Computed values

amorphous InGaZnO4 quenched at 3 K/ps, O atom (bonded to 3 In at 2.05 to 2.20 Å), sample 3, generated by quenching, no defect introduced | HSE06 on r2SCAN geometries (remark: such values missed their lab check; a learned potential made the glass) | ¹⁷O C_Q 3.59 MHz